DFT results

According to DFT (PBEsol), orthorhombic FeNi [Pmma] has a mass per unit volume of 8.820 g/cm³, an avg. NN distance rNN of 2.463 Å, a lattice parameter a of 4.051 Å, a b lattice parameter of 2.472 Å, a unit cell dimension c of 4.306 Å and an average Ni-site bond length (12 nearest neighbors) of 2.479 Å. As measured, FeNi (tetrataenite, P4/mmm) has a density of 8.275 g/cm³ (calculated from cell).